DFT results

| Formula | Space group | Functional | Result |
|---|---|---|---|
| LaAsSe₃ | Pnma | r²SCAN | mean Bader charge (La) 1.84 e; mean Bader charge (As) 0.64 e; mean Bader charge (Se) -0.83 e |
| ZnIrMg₄ | I4/mcm | r²SCAN | mean Bader charge (Mg) 1.34 e; mean Bader charge (Ir) -3.93 e; mean Bader charge (Zn) -1.43 e |